DFT results

Task: estimate the GGA-PBEsol result for a (110) slab of tetragonal Au2GaSb (No. 122) (film 6.4 angstroms in thickness) (remark: doubtful: the cell's symmetry or starting geometry may have kept it from a lower structure).
Answer: work function φ 4.65 eV

Q: What does optB86b-vdW give for a thin (010)-oriented layer of AgAu2GeSr (t_film ≈ 9 Å, surface ∥ parent {100}_tet)?
A: The work function φ is 3.80 eV.

Task: estimate the BEEF-vdW result for a (10-10) slab of hexagonal InTi5 (No. 189) (film 17.5 angstroms in thickness).
Answer: work function φ 3.33 eV

Task: estimate the r2SCAN+rVV10 result for a (010) slab of orthorhombic CoGeV (No. 62) (film 3.6 angstroms in thickness).
Answer: work function φ 4.76 eV

Q: What does HSEsol give for a (110) slab of cubic CoHfInNi (No. 216) (film 6.6 angstroms in thickness) (remark: doubtful)?
A: The work function φ is 4.31 eV.

Task: estimate the LAK result for a nanosheet of rhombohedral PbSe2Sn (No. 160) (2-layer slab) (remark: doubtful).
Answer: work function φ 5.25 eV

Q: What does r²SCAN give for a (001) slab of orthorhombic CuSi4Zr2 (No. 63) (film 5.5 angstroms in thickness)?
A: The work function φ is 4.34 eV.

Q: What does HSE give for a thin (101)-oriented layer of BaIn3Sr2 (around 8 Å thick, {310} surface in the parent cubic setting, substitutional Al on the outermost In sites) (remark: doubtful)?
A: The work function φ is 2.90 eV.

Task: estimate the r²SCAN result for a (100) slab of orthorhombic Cl2CuLi4N (No. 71) (film 5.4 angstroms in thickness).
Answer: work function φ 3.45 eV

Task: estimate the HSE12 result for a (10-10) slab of trigonal CuPd2Sc3 (No. 164) (film 11.9 angstroms in thickness).
Answer: work function φ 3.29 eV

Task: estimate the HSE result for a (100) film of AuIn3 (about 10 Å thick, with Sn for the outermost In).
Answer: work function φ 4.27 eV

Task: estimate the HSE result for a (110) slab of orthorhombic AsNiSb (No. 31) (film 8.9 angstroms in thickness).
Answer: work function φ 4.76 eV

Q: What does GGA-PBEsol give for a (10-10) slab of hexagonal AlCaCu2 (No. 194) (film 10.9 angstroms in thickness)?
A: The work function φ is 3.32 eV.

Task: estimate the r²SCAN result for a (0001) slab of trigonal Cu2Ni (No. 164) (film 6.1 angstroms in thickness).
Answer: work function φ 4.93 eV

Task: estimate the HSE result for a (110) slab of tetragonal Ba4InMg (No. 123) (film 12.0 angstroms in thickness).
Answer: work function φ 2.53 eV

Q: What does MS-PBEl give for the (110) surface of HfPdAgAl (F-43m) (11.4 Å film)?
A: The work function φ is 4.08 eV.